Simulation summary

crystal & space group & system & method & remark & c-axis effective activation energy for diffusion mediated by Ca interstitials at 300 °C, E_f + E_m [eV] \\
\hline
intermetallic Al4Ca & I4/mmm, no. 139 & Al-rich by 0.2 at.% & r2SCAN + dilute-defect thermodynamics & this method missed its lab check on diffusion in compounds; a lower path may exist & 6.05 \\